Computed values

BaMgF6 in C2/m | r2SCAN and HSE06 | strongest infrared line 247 cm-1 | strongest infrared line's intensity 377 km/mol | total infrared intensity 1540 km/mol | highest polar longitudinal frequency 590 cm-1
Cr2WF8 in P-1 | r2SCAN+U and HSE06 | strongest infrared line 505 cm-1 | strongest infrared line's intensity 873 km/mol | total infrared intensity 3392 km/mol | highest polar longitudinal frequency 640 cm-1
RbSb2 in C2/m | r2SCAN+rVV10 and r2SCAN | strongest infrared line 91 cm-1 | strongest infrared line's intensity 33.0 km/mol | total infrared intensity 108 km/mol | highest polar longitudinal frequency 186 cm-1
BaNiFeF7 in Cc | r2SCAN+U and HSE06 | strongest infrared line 447 cm-1 | strongest infrared line's intensity 377 km/mol | total infrared intensity 2689 km/mol | highest polar longitudinal frequency 605 cm-1
NaNd3GeS7 in P63 | r2SCAN | strongest infrared line 234 cm-1 | strongest infrared line's intensity 1718 km/mol | total infrared intensity 5062 km/mol | highest polar longitudinal frequency 436 cm-1
InSb3S6 in P21/m | r2SCAN+rVV10 and r2SCAN | strongest infrared line 209 cm-1 | strongest infrared line's intensity 1021 km/mol | total infrared intensity 5023 km/mol | highest polar longitudinal frequency 340 cm-1
Sr7H12Br2 in P-6 | r2SCAN | strongest infrared line 696 cm-1 | strongest infrared line's intensity 9499 km/mol | total infrared intensity 36652 km/mol | highest polar longitudinal frequency 1064 cm-1
NiSnTeO6 in P-31c | r2SCAN+U and HSE06 | strongest infrared line 498 cm-1 | strongest infrared line's intensity 1437 km/mol | total infrared intensity 6276 km/mol | highest polar longitudinal frequency 770 cm-1
2H-WS2 in P63/mmc | r2SCAN+rVV10 and r2SCAN | strongest infrared line 355 cm-1 | strongest infrared line's intensity 6.12 km/mol | total infrared intensity 7.27 km/mol | highest polar longitudinal frequency 439 cm-1
Ag2Cu(NO3)4 in P-1 | r2SCAN and HSE06 | strongest infrared line 1284 cm-1 | strongest infrared line's intensity 1337 km/mol | total infrared intensity 8949 km/mol | highest polar longitudinal frequency 1535 cm-1
Cs3SbO3 in P213 | r2SCAN+rVV10 and r2SCAN | strongest infrared line 599 cm-1 | strongest infrared line's intensity 1177 km/mol | total infrared intensity 2511 km/mol | highest polar longitudinal frequency 672 cm-1
CaV4O10 in Pmm2 | r2SCAN+U and HSE06 | strongest infrared line 537 cm-1 | strongest infrared line's intensity 5143 km/mol | total infrared intensity 16945 km/mol | highest polar longitudinal frequency 1096 cm-1
SrCu3Zr4O12 in Im-3 | r2SCAN and HSE06 | strongest infrared line 431 cm-1 | strongest infrared line's intensity 7451 km/mol | total infrared intensity 23315 km/mol | highest polar longitudinal frequency 705 cm-1
YBi3V4O16 in C222 | r2SCAN | strongest infrared line 753 cm-1 | strongest infrared line's intensity 6553 km/mol | total infrared intensity 30744 km/mol | highest polar longitudinal frequency 938 cm-1
Sr3MgCoO6 in C2/c | r2SCAN+U and HSE06 | strongest infrared line 372 cm-1 | strongest infrared line's intensity 1193 km/mol | total infrared intensity 6825 km/mol | highest polar longitudinal frequency 639 cm-1
Mg2Ga2Se2S3 in P-3m1 | r2SCAN+rVV10 and r2SCAN | strongest infrared line 263 cm-1 | strongest infrared line's intensity 1419 km/mol | total infrared intensity 3177 km/mol | highest polar longitudinal frequency 462 cm-1
LiHF2 in R-3m | r2SCAN | strongest infrared line 1518 cm-1 | strongest infrared line's intensity 3646 km/mol | total infrared intensity 5185 km/mol | highest polar longitudinal frequency 2314 cm-1
BaZnPF in P4/nmm | r2SCAN | strongest infrared line 194 cm-1 | strongest infrared line's intensity 1049 km/mol | total infrared intensity 1741 km/mol | highest polar longitudinal frequency 366 cm-1
NaLa(SO4)2 in P-1 | r2SCAN | strongest infrared line 1162 cm-1 | strongest infrared line's intensity 1370 km/mol | total infrared intensity 7543 km/mol | highest polar longitudinal frequency 1253 cm-1
GaAl2N3 in Cm | r2SCAN | strongest infrared line 605 cm-1 | strongest infrared line's intensity 1695 km/mol | total infrared intensity 6012 km/mol | highest polar longitudinal frequency 871 cm-1
Ag5InF8 in C2/m | r2SCAN | strongest infrared line 201 cm-1 | strongest infrared line's intensity 378 km/mol | total infrared intensity 2386 km/mol | highest polar longitudinal frequency 458 cm-1
CaFeOSe in Pnma | r2SCAN and HSE06 | strongest infrared line 562 cm-1 | strongest infrared line's intensity 454 km/mol | total infrared intensity 1801 km/mol | highest polar longitudinal frequency 628 cm-1
AgGa(SO4)2 in C2/m | r2SCAN | strongest infrared line 1011 cm-1 | strongest infrared line's intensity 2489 km/mol | total infrared intensity 8059 km/mol | highest polar longitudinal frequency 1294 cm-1
hexagonal MoTe2 | r2SCAN+rVV10 and r2SCAN | strongest infrared line 238 cm-1 | strongest infrared line's intensity 273 km/mol | total infrared intensity 300 km/mol | highest polar longitudinal frequency 292 cm-1